Calculations on Y$_{2}$MgPd$_{2}$ in P4/mbm, tetragonal with isotropic Eliashberg theory in r²SCAN yield a T$_{c}$ (iso. Eliashberg, r2SCAN, incl. any SOC correction) of 0.5 K. With G0W0 from r²SCAN, we obtain for monoclinic zinc molybdate a calculated smallest direct gap from G₀W₀, neglecting the electron–hole interaction of 3.62 eV. Calculations on strontium gallate in Pnma, orthorhombic with HSE06 yield a calculated minimum direct band gap of 4.68 eV. Calculations on a (101) slab of NaCa$_{2}$LaF$_{8}$ in I4/mmm, tetragonal with r²SCAN yield a surface energy of 0.62 J/m^2. With r²SCAN, we obtain for Sc$_{2}$PdAl in P4/mmm, tetragonal a V/N of 18.6 A^3/atom. With r²SCAN, we obtain for Ag$_{8}$Al in I4/mmm, tetragonal a r2SCAN square-wire resistivity ρ (w = 8 nm, T = 300 K, any SOC correction included) of 13.0 μΩ-cm, an electron Drude lifetime τ$_{D}$ at T = 300 K from r2SCAN, with spin–orbit correction if any of 17.6 fs, a phonon-limited resistivity at 77 K from the Ziman formula (r2SCAN, including any spin-orbit correction) of 0.83 μΩ-cm, a r²SCAN intraband plasma frequency with spin-orbit coupling correction, if any of 7.85 eV, a phonon-limited TCR at 300 K (r2SCAN, including any SOC correction) of 0.352 % per K and a r2SCAN electrical resistivity anisotropy ratio (max/min, including any SOC correction) of 1.17. With r²SCAN, we obtain for Mg2Zn17 in R-3m a crystallographic density D$_{x}$ of 6.65 g/cc, an energy relative to competing phases of 40 meV/atom, a crystal binding energy relative to isolated atoms of 1.51 eV/atom and a N(E$_{F}$) of 0.26 per eV per atom. With a search for other structures (r²SCAN+rVV10, from learned potentials' guesses), we obtain for Na$_{3}$Cd$_{2}$In$_{9}$ in Immm, orthorhombic an energy of the lowest competing structure found in a search relative to this crystal of 13 meV/atom. With Meep, on r²SCAN, we obtain for Sc$_{4}$CoRu in I422, tetragonal a wire-grid polarizer extinction ratio at 365 nm of 30.3 dB and a transmission of the wire grid at 365 nm of 66 %. Calculations on Zr$_{4}$CuP in P4/mcc, tetragonal (compare: mixture) with LDA against the same mixture relaxed again yield a ΔE$_{LDA}$ vs. competing-phase mixture of 63 meV/atom. With r²SCAN+U, we obtain for PbCu$_{2}$O$_{2}$ in C2/c, monoclinic a magnetic moment of 0.00 μB/atom. With r²SCAN+U+rVV10, we obtain for K$_{2}$Mn$_{3}$Br$_{8}$ in R$\bar{3}$m, rhombohedral (remark: the magnetic order is undecided) a maximum magnetic moment on an individual atom of 4.57 μ_B, a J$_{s}$ of 0.43 T and a lowest energy among non-FM spin configurations, referenced to FM of 0.0 meV per magnetic atom. With r²SCAN, we obtain for Ni3Sn in Pmmn a K$_{0}$ of 187 GPa. Calculations on Cd$_{3}$TeSe$_{2}$ in Fdd2, orthorhombic with r²SCAN+rVV10 yield a crystallographic density D$_{x}$ of 5.69 g/cc, an energy relative to competing phases of 8 meV/atom and a crystal binding energy relative to isolated atoms of 2.63 eV/atom. With r²SCAN+rVV10, we obtain for a (116) slab of Sr$_{4}$CdTl$_{3}$ in I4/mmm, tetragonal (remark: perhaps lowered by a distortion) a surface energy of 0.76 J/m^2. With r²SCAN, we obtain for Sc$_{2}$BiTe in R$\bar{3}$m, rhombohedral a crystallographic density D$_{x}$ of 6.72 g/cc, an energy relative to competing phases of 45 meV/atom, a crystal binding energy relative to isolated atoms of 4.22 eV/atom and a N(E$_{F}$) of 0.56 per eV per atom. With HSE06, we obtain for MgHgTe2 in R3m a calculated minimum direct band gap of 0.99 eV and a calculated band gap with SOC of 0.69 eV. With PBEsol, we obtain for TiW in Cmmm, orthorhombic an E$_{f}$ of -0.02 eV/atom. With isotropic Eliashberg theory in r²SCAN, we obtain for CaYCu3 in Cmcm a T$_{c}$ (iso. Eliashberg, r2SCAN, incl. any SOC correction) of 0.8 K. Calculations on Ba$_{2}$PdO$_{3}$ in Immm, orthorhombic with r²SCAN+rVV10 yield a crystallographic density D$_{x}$ of 6.88 g/cc, an energy relative to competing phases of -67 meV/atom and a crystal binding energy relative to isolated atoms of 5.16 eV/atom. Calculations on KLiSn in I4/mmm, tetragonal with r²SCAN yield a V/N of 32.8 A^3/atom. With r²SCAN, we obtain for orthorhombic perovskite potassium calcium fluoride a V/N of 16.5 A^3/atom. Calculations on LaMnPN in P4/nmm, tetragonal with r²SCAN yield a V/N of 19.1 A^3/atom. With r²SCAN, we obtain for Hg$_{3}$Tl$_{3}$S in P2$_{1}$/m, monoclinic a V/N of 29.0 A^3/atom.